Simulation summary

rutile titanium(IV) oxide [P42/mnm, #136], Ti self-interstitial, growth conditions most conducive to defect formation by r2SCAN with HSE06 band edges (remark: further charges may be stable) → ΔHf (EF = E_VBM + Eg/2) -3.43 eV
zinc blende cadmium monosulfide, substitutional P on the S site, growth conditions most conducive to defect formation by r2SCAN with HSE06 band edges → ΔHf (EF = E_VBM + Eg/2) 1.24 eV
Ag2 Ga1 In1 Te4 [I-4, #82], substitutional Mg on the In site, growth conditions most conducive to defect formation by r2SCAN+rVV10 with HSE06 band edges → ΔHf (EF = E_VBM + Eg/2) 0.18 eV
3R-MoTe2 [R3m], O on Te's site, site 3a at 0 0 0.25, in the growth that favours it most by r2SCAN+rVV10 with HSE06 band edges → ΔHf (EF = E_VBM + Eg/2) 1.04 eV